LDA gives zinc blende AlN with As on 2.08% of the anion sites (Al48N47As supercell, zero stress) (remark: not checked against measurements) an a-axis lattice constant of 4.367 Å.
LDA gives (Ca, Hf) co-doped layered hexagonal AlN with 16.7% Ca and 16.7% Hf on the cation sites, layers held flat (epitaxially strained to the (0001) plane of the wurtzite phase at +1% biaxial strain, single Al32Ca8Hf8N48 SQS) (remark: not checked against measurements) an a-axis lattice constant of 3.310 Å and a c of 4.511 Å.
r²SCAN+rVV10 gives layered hexagonal (held flat) Zn0.67Mg0.33O with Si on 4.17% of the cation sites and compensating vacancies on 4.17% of the cation sites (stress-free, one quasi-random Zn28Mg16Si2O48 cell) (remark: not checked against measurements) an a-axis lattice constant of 3.421 Å and a c of 4.313 Å.
r²SCAN+rVV10 predicts that layered h-AlN (constrained flat) doped with 4.17 cat.% Zn and with O on 4.17% of the anion sites (relaxed lattice parameters and positions (zero stress), one Al46Zn2N46O2 SQS, no configurational averaging) (remark: not checked against measurements) has an a-axis lattice constant of 3.294 Å and a c of 4.153 Å.
r²SCAN predicts that layered hexagonal (held flat) AlN with Ga on 16.7% of the cation sites and Gd on 16.7% of the cation sites (stress-free, one quasi-random Al32Ga8Gd8N48 cell) (remark: not checked against measurements) has an a-axis lattice constant of 3.429 Å and a c of 4.453 Å.